H4NF in P63mc, Si substituting for N, 1 in 6
functional: GGA-PBEsol
total spin magnetic moment of the cell: 1 μB
highest spin moment of any atom: 0.104 μB

SiGe in P3m1, (11-20) surface, 5.9 Å film, hydrogen-capped
functional: GGA-PBEsol
valence band maximum below the vacuum level: 4.69 eV